Simulation summary

single-layer α-In2Se3, at +4% biaxial strain, uniform polarization reversal at fixed lattice, starting with the fourfold metal below and sixfold above, s is the path length over all atoms by r²SCAN+rVV10 (remark: not checked against measurements) → energy relative to the start at s = 0.3 Å 6.2 meV per 5-atom cell, energy relative to the start at s = 0.61 Å 21.3 meV per 5-atom cell, energy relative to the start at s = 0.92 Å 42.0 meV per 5-atom cell, energy relative to the start at s = 1.24 Å 63.3 meV per 5-atom cell, energy relative to the start at s = 1.55 Å 80.8 meV per 5-atom cell, energy relative to the start at s = 1.86 Å 93.1 meV per 5-atom cell